Computed values

r²SCAN run on amorphous In-Zn-O with In:Zn = 1:5, O atom (neighbours Zn at 1.93 Å (which has 4 O), Zn at 2.01 Å (4 O), Zn at 2.10 Å (4 O), In at 2.19 Å (4 O); 3.07 Å from the defect) at an O vacancy (charge +1; the missing O was bonded to 3 In; nearest metals In at 1.9 Å, In at 2.2 Å, In at 2.9 Å, Zn at 3.1 Å and Zn at 3.2 Å) (remark: not checked against measurements; a learned potential made the glass; it may ionize in a larger cell; this form is never the stable one in HSE06) finished: isotropic hyperfine interaction constant of the ¹⁷O nucleus = -86.0 MHz, principal ¹⁷O HFCC (smallest in magnitude) = -70.0 MHz, intermediate-magnitude principal component of the oxygen-17 hyperfine interaction = -71.0 MHz, principal value of A(¹⁷O) with the largest magnitude = -117 MHz
rev-vdW-DF2 run on cyclo[CH2CH2CH2CHCH] surface species on iridium (111) finished: d_min(C–Ir), adsorbate C to surface Ir = 2.16 angstrom, longest intra-adsorbate C-C bond length = 1.54 angstrom
harmonic transition-state theory on RPBE//rev-vdW-DF2 run on dissociation of adsorbed Ru(cyclo[C(CH2)CHCHCHCH]) into Ru* and cyclo[C(CH2)CHCHCHCH]* on Ru(0001) (remark: DFT didn't follow the whole path) finished: log10 k_fwd (s⁻¹) at 200 °C = 3.7, log10 k_fwd (s⁻¹) at 300 °C = 5.3, log10 k_fwd (s⁻¹) at 400 °C = 6.4, log10 k_b (s⁻¹ per site, unit coverages) at 300 °C = 4.1
PBEsol run on Cu(100)-supported Cu6 cluster, most favorable adsorption geometry found, cluster unreacted with the surface (remark: the same calculation in r2SCAN+rVV10 missed its lab check; a larger cell may hold a lower, longer shape) finished: E_b/n relative to isolated adatoms (positive = attractive) = 0.39 eV, dissociation energy for loss of one atom as an isolated adatom = 0.60 eV, formation energy per atom relative to the bulk metal = 0.32 eV, binding energy per atom relative to free atoms (positive = bound) = 3.75 eV, energy to split into supported clusters of 4 and 2 atoms = 0.60 eV, energy to split into supported clusters of 3 and 3 atoms = 0.72 eV
scalar-relativistic PBE0 run on P + Ru system (two neutral atoms in free space), lowest-energy state found, separate α and β spatial orbitals (remark: unlike r2SCAN's) finished: twice the total spin projection (2S_z) at 0.7 Å = 1
LDA + Kubo-Greenwood on PBEsol geometries run on NiSi2 (space group Fm-3m), randomly placed Ni vacancies, 2.9 per 100 lattice sites, or 9% of the Ni sites, atoms at rest, averaged over directions (remark: not checked against measurements) finished: electrical resistivity in the T → 0 limit = 27.7 uOhm cm, concentration-normalised residual resistivity of the defects = 9.6 μΩ cm per % of sites
r2SCAN ΔSCF on r2SCAN+rVV10 geometries run on bare Mo(110), Pt atom (in C8H13Pt; bonded to 3 C, and to 3 Mo of the surface) of the adsorbed product of the step Pt(MeCp)Me3 → Pt(MeCp)Me2* + Me*, coverage 0.89 per nm² (remark: not checked against measurements; the product may have lower forms; less sure for a transition metal in a compound) finished: core-level Pt 4f7/2 binding-energy shift (relative to Pt bonded to 8 C in gaseous Pt(MeCp)Me3, after adding the adsorbate-free surface's work function) = -2.11 eV, initial-state part of the Pt 4f7/2 shift (relative to Pt bonded to 8 C in gaseous Pt(MeCp)Me3, after adding the adsorbate-free surface's work function) = 0.59 eV, final-state (screening) part of the Pt 4f7/2 shift (relative to Pt bonded to 8 C in gaseous Pt(MeCp)Me3, after adding the adsorbate-free surface's work function) = -2.70 eV
HSE06 run on zinc- and silicon-codoped wurtzite AlN, with 4.17% and 4.17% of cation sites occupied, respectively, zero pressure, one Al44Zn2Si2N48 SQS (remark: the same calculation in r2SCAN+rVV10 missed its lab check) finished: electromechanical coupling coefficient k_t² = 6.4 %
RPBE//r2SCAN+rVV10 run on Ti(0001) with 0.8 F per nm² on its terrace, etch step *TiF + *F → TiF2(g) (the Ti is an adatom, and takes F from the terrace), 1.19 nm² cell (remark: not checked against measurements; its electronic state is in doubt; r2SCAN+rVV10's magnetism here may be an artefact) finished: reaction energy to the adsorbed products, before desorption = 0.53 eV, ΔE_rxn with the product adsorbed in its lowest-energy form found = 0.01 eV
r2SCAN+rVV10 with HSE06 band edges run on ordered InAs0.25P0.75 (space group P-43m), Al interstitial, ordered alloy, elemental reference states for all atomic chemical potentials (remark: a lower state may be missing; an unsure finite-size correction; not checked against measurements) finished: E_form (E_F at midgap) = 1.59 eV, most stable charge state with the Fermi level at midgap = 3 e
CCSD(T)//ωB97X-D3(BJ) run on gaseous ZnCl2, name: zinc dichloride (remark: not checked against measurements) finished: adiabatic IP = 11.75 eV, E(neutral) − E(anion) with both at the neutral equilibrium geometry = 0.28 eV, EA_ad = 1.02 eV, E(neutral) − E(anion) at the anion's equilibrium geometry = 2.33 eV
rev-vdW-DF2 run on S substituting for one Si atom at a depth of 4.2 Å in Si-terminated RhSi(011) (MnP structure), b < a < c setting (remark: this method missed its lab check on pure metals; run without spin, though it may be magnetic) finished: substitutional formation energy E_f (μ_S from gaseous H2S minus H2, μ_Si from bulk solid Si) = 1.05 eV
HSE06 on r2SCAN geometries run on a-InGaZnO4 cooled at a rate of 270 × 10¹² K/s, Zn atom (bonded to 4 O at 1.90 to 2.12 Å), undefected host, quenched structure no. 6 (remark: such values missed their lab check; a learned potential made the glass; the sign means little, as η is near 1) finished: ⁶⁷Zn quadrupolar coupling constant C_Q = 24.9 MHz
LAK on r2SCAN geometries run on amorphous InGaZnO_x (In/Ga/Zn molar ratio 10/1/1), O atom (bonded to 2 In and 1 Ga; 3.20 Å from the defect) at an O vacancy holding one H (charge -1; as H on metal; the missing O was bonded to 4 In; nearest metals In at 1.7 Å, In at 1.9 Å, In at 2.2 Å, In at 3.1 Å and In at 3.7 Å) (remark: such values missed their lab check; a learned potential made the glass; it may ionize in a larger cell; metals trap two of the electrons, and in HSE06 such forms are almost never as stable as charge +1) finished: ¹⁷O C_Q = 3.06 MHz
optB86b-vdW on r2SCAN geometries run on TaC (space group Fm-3m), vacancy-assisted Al migration, on the Ta sublattice, in a pair with one Ta vacancy (remark: not checked against measurements; activation energies built on it missed their lab check) finished: migration energy for three-dimensional diffusion = 5.05 eV, highest saddle-point energy for solute jumps, relative to the most stable solute–vacancy pair = 2.13 eV
transition-state theory on optB88-vdW//r2SCAN+rVV10 run on bare tungsten(110), tetrakis(dimethylamido)hafnium adsorbed on a full inhibitor layer of hexafluoroacetylacetone (enol) (bound by Hhfac → C5HO2F6* + ½ H2; 2.0 per nm²), less one molecule per cell,, supercell area of 1.48 nm² (remark: not checked against measurements; with estimated vibrations) finished: k_B T² d ln k_des/dT for molecular desorption at 250 °C = 1.54 eV, decadic logarithm of the molecular desorption rate constant in s⁻¹ at 150 °C = 5.3, decadic logarithm of the molecular desorption rate constant in s⁻¹ at 250 °C = 8.8, decadic logarithm of the molecular desorption rate constant in s⁻¹ at 350 °C = 11.2
LAK + Boltzmann transport with a constant mean free path run on VYB4 (space group Pbam), geometry optimized at the r²SCAN level, axis convention c < a < b (remark: the same calculation in r2SCAN missed its lab check; so anisotropic that a polycrystal's value can lie far from the mean) finished: low-field Hall coefficient R_0 for H ∥ a at T = 295 K = -24.9 ×10⁻¹⁰ m³/C, low-field Hall coefficient R_0 for H ∥ b at T = 295 K = -19.9 ×10⁻¹⁰ m³/C, ordinary Hall resistivity per unit field ρ_H/B at 295 K for weak B along c (negative for electron-like conduction) = 18.2 ×10⁻¹⁰ m³/C, 295 K ordinary Hall coeff. (low field, avg. over directions, − for electrons, + for holes) = -8.87 ×10⁻¹⁰ m³/C
HSE06 ΔSCF on r2SCAN+rVV10 geometries run on clean α-Al2O3(0001) surface, Si atom (in Cl2HSi; bonded to H and 2 Cl, and to O of the surface) of reacted SiHCl3 (split into Cl2HSi (on Al and O) and Cl (on Al)), areal coverage of 0.73 per square nanometer (remark: its lab check passed, but had no case like this; other products may be lower) finished: Si 2p3/2 XPS binding energy referred to the vacuum level of the surface before adsorption and calibrated to a single measured peak = 108.56 eV
DLPNO-CCSD(T)/CBS//B3LYP-D4 plus ωB97M-V/SMD solvation run on Si-C bond breaking in the Si(OH)3-CH2SiH3 model cluster for SiC or SiCO (etchant: HF, solvent: water), reactants plus 3 explicit H2O, etchant conc. 1 M, dissociative mechanism (remark: this method missed its lab check; the change with temperature is unreliable) finished: log10 of the reaction rate per bond in 1/s from the Eyring equation at 80 °C with 1 M etchant = -13.2
rev-vdW-DF2 run on a vacancy of S in free-standing monolayer 2H-WS2 (remark: not checked against measurements) finished: charge-neutral formation energy, α-S reference = 2.95 eV, formation energy of the neutral defect under W-rich conditions = 1.70 eV, formation energy of the neutral defect under S-rich conditions = 2.95 eV
PBEsol with a finer k-mesh on r2SCAN+rVV10 geometries run on shorted HfO2-based FeCAP (Pca21 phase, (111) orientation) with Pt(111) electrodes, single-domain slab with 6 cation planes, fcc platinum strained to fit it, atomically abrupt interfaces, polarization measured from the cubic fluorite structure (remark: the same calculation in HSE06 missed its lab check; an electrode reconstructed) finished: φ_Bn at the interface where P points from the electrode into the film = 2.37 eV, electron barrier height for polarization directed toward the interface = 2.48 eV, hole SBH at the interface on the tail side of the polarization vector = 2.01 eV, p-type Schottky barrier with polarisation pointing towards the interface = 1.89 eV
ωB97M-V/SMD//B3LYP-D4 run on wet-etch step in which HF and H3O⁺ in water jointly break the Si-N bond of the SiCN cluster model Si(NH2)3-NHCH3, associative route in 1 M pre-associated etchant with 3 extra explicit solvent waters (remark: this method missed its lab check; the change with temperature is unreliable; probably overstates the barrier, as another protonated group would leave first; ωB97M-V's Si-N barriers are far below those from measured etch rates) finished: ΔG‡(80 °C, largest rise from reactants or any earlier minimum) = 39.9 kJ/mol, base-10 logarithm of the per-bond Eyring rate in s⁻¹ at 80 °C and a pre-associated etchant concentration of 1 mol L⁻¹ = 7.0
r²SCAN run on amorphous In-Ga-O with In:Ga = 1:1, In atom (neighbours O at 2.11, 2.12, 2.16, 2.18, 2.27 and 2.54 Å; nearest metal In at 3.21 Å; 4.76 Å from the defect) at an O vacancy (charge +1; the missing O was bonded to 1 In and 2 Ga; nearest metals Ga at 1.9 Å, Ga at 2.0 Å, In at 2.5 Å, In at 2.9 Å and Ga at 3.2 Å) (remark: not checked against measurements; a learned potential made the glass; it may ionize in a larger cell; this method's Ga and In couplings were 30 to 70% too small in two measured radicals; the isotropic part lacks core polarization; this form is never the stable one in HSE06) finished: A_iso(¹¹⁵In) = 168 MHz, smallest-magnitude eigenvalue of the In-115 hyperfine matrix = 163 MHz, ¹¹⁵In hyperfine interaction along the principal axis of second-strongest coupling = 164 MHz, largest-magnitude eigenvalue of the In-115 hyperfine matrix = 177 MHz
r²SCAN run on amorphous In-Ga-O with In:Ga = 3:1, O atom (bonded to 1 In and 2 Ga at 1.85 to 2.19 Å), undefected host, quenched structure no. 4 (remark: such values missed their lab check; a learned potential made the glass) finished: ¹⁷O C_Q = -4.84 MHz, quadrupolar asymmetry parameter η_Q = 0.29